Computed values

Within G₀W₀@r2SCAN, before the exciton, thallium(I) arsenate (space group P6_3) is found to have a calculated G0W0 band gap without excitonic effects of 4.22 eV.